First-principles data

r²SCAN with HSE06 band edges predicts that H-terminated diamond(110) with a Ti5Si3 overlayer (remark: this method failed its lab check) has an electron barrier of 4.93 eV and a hole barrier of 0.37 eV. r²SCAN+rVV10 with HSE06 band edges predicts that PtSb(10-10) on a Cu2ZnSiTe4(001) substrate (remark: this method failed a lab check: a barrier's change between two metals on one substrate) has an electron barrier of 0.73 eV and a hole barrier of 0.15 eV. r²SCAN+rVV10 with HSE06 band edges gives NbRu(110) on a TiO2(101) [I41/amd] substrate (remark: this method failed a lab check: a barrier's change between two metals on one substrate) an electron barrier of 0.21 eV and a hole barrier of 3.39 eV. r²SCAN with hybrid band edges predicts that a-Zn0.6Ho0.4O1.2/monolayer MoSe2 (remark: a learned potential made the glass; this method failed its lab check; 4f levels left out) has an electron barrier of 1.346 eV and a hole barrier of 1.004 eV. r²SCAN with HSE06 band edges predicts that 4H-SiC(000-1) with a VSb2 overlayer (remark: this method failed its lab check) has an electron barrier of 1.67 eV and a hole barrier of 1.46 eV. r²SCAN+rVV10 with HSE06 band edges predicts that TiN(100) on a RbSmO2(0001) substrate (remark: this method failed a lab check: a barrier's change between two metals on one substrate; 4f levels left out) has an electron barrier of 4.16 eV and a hole barrier of 0.73 eV. r²SCAN with HSE06 band edges gives Ge(111) with a CaSi overlayer an electron barrier of 0.50 eV and a hole barrier of 0.15 eV. r²SCAN+rVV10 with HSE06 band edges gives CoGe2(110) on a CrN(100) substrate (remark: this method failed a lab check: a barrier's change between two metals on one substrate) an electron barrier of 0.71 eV and a hole barrier of 0.91 eV. r²SCAN+rVV10 with HSE06 band edges gives Cd(0001)/4H-structured SiC(10−10) an electron barrier of 1.77 eV. r²SCAN+rVV10 with HSE06 band edges gives Cr3C2(001) on a La2Si2O7(001) substrate (remark: this method failed a lab check: a barrier's change between two metals on one substrate) an electron barrier of 2.85 eV and a hole barrier of 4.10 eV. r²SCAN with HSE06 band edges predicts that H-terminated diamond(111) with a Cu overlayer (remark: this method failed its lab check) has an electron barrier of 4.53 eV and a hole barrier of 0.76 eV. r²SCAN with HSE06 band edges gives Ga2AsSb(001) with a Be4B overlayer (remark: this method failed its lab check) an electron barrier of 0.27 eV and a hole barrier of 0.15 eV. r²SCAN with HSE06 band edges gives AlGaN2(000-1) with a NiAl overlayer (remark: this method failed its lab check) an electron barrier of 1.29 eV and a hole barrier of 2.89 eV. r²SCAN with HSE06 band edges predicts that Ge(100) with a Sr5Si3 overlayer has an electron barrier of 0.27 eV and a hole barrier of 0.38 eV. r²SCAN with HSE06 band edges gives InP(100) with a VIr overlayer (remark: this method failed its lab check) an electron barrier of 0.16 eV and a hole barrier of 1.18 eV. r²SCAN+rVV10 with HSE06 band edges predicts that VP(10-10) on a hexagonal MoTe2(0001) substrate (remark: this method failed a lab check: a barrier's change between two metals on one substrate) has an electron barrier of 0.63 eV and a hole barrier of 0.57 eV. r²SCAN+rVV10 with HSE06 band edges gives TaN(11-20) [P-62m] on a MnO2(100) substrate (remark: this method failed a lab check: a barrier's change between two metals on one substrate) an electron barrier of 0.14 eV and a hole barrier of 1.63 eV. r²SCAN with HSE06 band edges gives α-Ga2O3(0001) with an ErBi overlayer (remark: this method failed its lab check; 4f levels left out) an electron barrier of 0.14 eV and a hole barrier of 4.49 eV. r²SCAN with HSE06 band edges gives AlAs(110) with a Bi overlayer (remark: this method failed a lab check: a barrier's change between two contacts on one III–V crystal; this method failed a lab check: a barrier's change between two nitrides or other such compounds on Si or Ge) an electron barrier of 1.01 eV and a hole barrier of 0.98 eV. r²SCAN+rVV10 with HSE06 band edges predicts that Sn(110) on a SnSe(100) [Pnma] substrate (remark: this method failed a lab check: a barrier's change between two metals on one substrate) has an electron barrier of 0.63 eV and a hole barrier of 0.35 eV. r²SCAN with HSE06 band edges predicts that Ge(111) with a ScNi overlayer (remark: this method failed its lab check) has an electron barrier of 0.30 eV and a hole barrier of 0.35 eV. r²SCAN+rVV10 with HSE06 band edges predicts that CoAl(110)/BaO(110) has an electron barrier of 0.70 eV. r²SCAN with HSE06 band edges predicts that GaN(10-10) with a MgAu overlayer (remark: this method failed its lab check) has an electron barrier of 1.04 eV and a hole barrier of 2.12 eV. r²SCAN with HSE06 band edges predicts that 4H-SiC(000-1) with an Ag3In overlayer (remark: this method failed its lab check) has an electron barrier of 2.97 eV and a hole barrier of 0.16 eV.